H_fcc/Ru(0001) at θ_H = 1, Cl atom (bonded to 3 Ru of the surface) of reacted Cl2 (split into 2 × Cl (on Ru)), adsorbed at a surface density of 0.99 × 10¹⁴ per cm² by PBEsol ΔSCF on r2SCAN+rVV10 geometries (remark: other products may be lower) -> BE(Cl 2p3/2) relative to the Fermi edge with single-line experimental calibration 198.77 eV
amorphous SiO2 with 4.1 OH per nm², Cl atom (in C3H7Cl2Si; bonded to Si; one of 2 alike) of the adsorbed product of the step O-H* + Si(nPr)Cl3 → O-Si(nPr)Cl2* + HCl, coverage 0.69 per nm² by PBEsol ΔSCF on r2SCAN+rVV10 geometries (remark: its lab check passed, but had no case like this; one small patch, and a learned potential made the glass; the surface is metastable, as it has a lower form; the product may have lower forms) -> Cl 2p3/2 XPS binding energy referred to the vacuum level of the surface before adsorption and calibrated to a single measured peak 205.72 eV
clean α-Al$_2$O$_3$(0001), Cl atom (bonded to B) of intact adsorbed BCl3, adsorbed at a surface density of 0.73 × 10¹⁴ per cm² by HSE06 ΔSCF on r2SCAN+rVV10 geometries (remark: its lab check passed, but had no case like this; at best metastable, as a reacted form is lower; a bond of the surface opens) -> Cl 2p3/2 XPS binding energy referred to the vacuum level of the surface before adsorption and calibrated to a single measured peak 205.03 eV
bare Si(100), with buckled dimers (p(2×2)), Cl atom (in Cl5Si2; bonded to Si; Cl-Si 2.07 Å; one of 4 alike) of reacted Si2Cl6 (split into Cl5Si2 (on Si) and Cl (on Si)), coverage 0.85 per nm² by r2SCAN ΔSCF on r2SCAN+rVV10 geometries (remark: its lab check passed, but had no case like this; other products may be lower) -> Cl 2p3/2 XPS binding energy referred to the vacuum level of the surface before adsorption and calibrated to a single measured peak 204.81 eV
monoclinic HfO$_2$(-111) hydroxylated to 2.3 bridged and 2.3 terminal OH groups/nm², Cl atom (bonded to Ti, and to Hf of the surface; one of 2 alike) of intact adsorbed TiCl4, adsorbed at a surface density of 0.76 × 10¹⁴ per cm² by r2SCAN ΔSCF on r2SCAN+rVV10 geometries (remark: its lab check passed, but had no case like this; a bond of the surface opens) -> Cl 2p3/2 XPS binding energy referred to the vacuum level of the surface before adsorption and calibrated to a single measured peak 203.88 eV
(111) surface of iridium with 25% of its fcc hollows occupied by oxygen in a 2×2 superstructure, Cl atom (bonded to Ir of the surface; one of 3 alike) of reacted GeCl4 (split into ClGe (on Ir) and 3 × Cl (on Ir)), adsorbed at a surface density of 0.98 × 10¹⁴ per cm² by RPBE ΔSCF on r2SCAN+rVV10 geometries (remark: its lab check passed, but had no case like this; other products may be lower) -> BE(Cl 2p3/2) relative to the Fermi edge with single-line experimental calibration 197.04 eV
clean RuAl(110), Cl atom (bonded to Al and 2 Ru of the surface) of reacted TiCl4 (split into Cl3Ti (on Al and Ru) and Cl (on Al and Ru)), adsorbed at a surface density of 1.00 × 10¹⁴ per cm² by r2SCAN ΔSCF on r2SCAN+rVV10 geometries (remark: its lab check passed, but had no case like this; other products may be lower) -> BE(Cl 2p3/2) relative to the Fermi edge with single-line experimental calibration 198.84 eV
β-Si$_3$N$_4$(0001) (6.0 NH$_2$/nm², 6.0 NH/nm²), Cl atom (in Cl5Si2; bonded to Si; one of 5 alike) of the adsorbed product of the step N-H* + Si2Cl6 → N-Si(SiCl3)Cl2* + HCl (SiCl3 = trichlorosilyl), adsorbed at a surface density of 0.67 × 10¹⁴ per cm² by r2SCAN ΔSCF on r2SCAN+rVV10 geometries (remark: its lab check passed, but had no case like this; the product may have lower forms) -> Cl 2p3/2 XPS binding energy referred to the vacuum level of the surface before adsorption and calibrated to a single measured peak 204.73 eV
NiSi(010) (clean surface, Pnma indexing, b = shortest axis), Cl atom (bonded to W, and to Si of the surface; one of 2 alike) of intact adsorbed WOCl4, adsorbed at a surface density of 0.89 × 10¹⁴ per cm² by r2SCAN ΔSCF on r2SCAN+rVV10 geometries (remark: its lab check passed, but had no case like this; the thin slab distorts; the surface is metastable, as it has a lower form; at best metastable, as a reacted form is lower) -> BE(Cl 2p3/2) relative to the Fermi edge with single-line experimental calibration 199.15 eV